Calculated properties

Formula  Symmetry  Case  experiment  Functional  Result
KMgI3  Pnma  -  -  the Bethe-Salpeter equation (on r2SCAN's bands, from G0W0's gap)  calculated energy of the lowest optically active exciton (with E<sub>g</sub> from G0W0) 4.95 eV
In2Ga3O7  R-3m  -  -  r2SCAN, for the best-conducting or the mean polarisation  photon energy at which the imaginary part of the interband dielectric function reaches 1 (highest-conductivity polarization or polarization average) 5.31 eV; first plasmon energy E<sub>p</sub> (best-conducting or mean polarisation) 1.90 eV
ZnS  P6<sub>3</sub>mc  -  ZnS (2H, P63mc): density = 4.101 g/cm³; ZnS (sphalerite, F-43m): band gap = 3.7 eV (0 K)  HSE06  calculated minimum vertical gap between the valence and conduction bands 3.29 eV; calculated density 4.05 g/cm^3; energy relative to competing phases -604 meV per atom
Ca<sub>2</sub>Pb<sub>3</sub>O<sub>8</sub>  C2/m  temperature: 300  -  Boltzmann equation in r2SCAN  average lattice thermal conductivity at 300 K from the Boltzmann transport equation with r2SCAN 5.31 W/(m·K); κ<sub>lat</sub> along the lowest-conductivity axis (T = 300 K, r²SCAN) 1.28 W/(m·K); κ<sub>ph</sub> anisotropy (most conductive over least conductive direction) at T = 300 K in r2SCAN 7.6; mode-averaged phonon linewidth normalized by frequency at 300 K with the r2SCAN meta-GGA 2.4 %; r2SCAN BTE coherent share of κ<sub>lat</sub> at 300 K 6.00 %
BaRuGe3  I4mm  spin-orbit: if heavy  -  isotropic Eliashberg theory in r2SCAN  superconducting transition temperature from isotropic Eliashberg theory 2.6 K
TaReMnB<sub>2</sub>  P4/mbm  -  -  r2SCAN  formation energy from the elements -0.5 eV/atom
Re2OsAl2  I4/mmm  -  -  r2SCAN, with independent particles  k (film, λ = 193 nm) 2.25; optical constant n of the film at a wavelength of 193 nm 1.80; thickness for OD 3 at 193 nm 47 nm
Zr<sub>6</sub>WRe<sub>2</sub> (021)  Cmcm  -  -  r2SCAN  workfunction 3.3 eV
BaThP2  R-3m  temperature: 600, bands: hse06, carriers: electrons, doping: 19  -  r2SCAN's bands fitted to HSE06's (with spin-orbit coupling)  HSE06+SOC band gap of the bands used 0.73 eV
Ga4SnO8  C2/m  temperature: 300, mass of: Sn, mass: 47.9  -  Boltzmann equation in the hybrid HSE06, with Sn's mass set to 47.9  ⟨κ<sub>l</sub>⟩ (300 K, BTE, HSE06, one element assigned a different mass) 13.16 W/(m·K); κ<sub>L</sub> along the highest-κ<sub>L</sub> direction with one element's mass modified (BTE, HSE06, 300 K) 19.16 W/(m·K); HSE06 Boltzmann-transport lattice thermal conductivity κ<sub>l</sub> along the poorest-conducting direction at 300 K after mass substitution on one element 8.82 W/(m·K); κ<sub>L</sub>,max/κ<sub>L</sub>,min at 300 K (HSE06 phonon BTE, mass of one element altered) 2.17; HSE06-BTE mean phonon thermal conductivity κ<sub>ph</sub> at 300 K with no isotope disorder and the mass of one element substituted 13.27 W/(m·K); mean frequency-normalised phonon broadening at 300 K from HSE06 Boltzmann transport with one element's atomic mass artificially changed 1.42 %
Li<sub>2</sub>Ag<sub>4</sub>Te<sub>3</sub>  P-3m1  -  -  r2SCAN+D4  volume per atom 24 Å^3/atom
Be4SiAs  Cmmm  (010) surface  -  r2SCAN  surface energy σ 0.1 J m⁻²
AcGaO<sub>3</sub>  Pm-3m  -  -  r2SCAN  calculated electronic band gap 3.8 eV
Bi<sub>2</sub>Ti<sub>2</sub>O<sub>7</sub>  Ima2  -  -  Boltzmann equation in the hybrid HSE06  average frequency-normalised phonon broadening at 300 K at the HSE06 level 11.3 %
Mn3Co3Ge2As  P-62m  -  -  r2SCAN  net magnetization 1.3 μ_B/atom
BiS<sub>2</sub>  C2/m  -  -  r2SCAN+rVV10  formation energy from the elements -0.3 eV/atom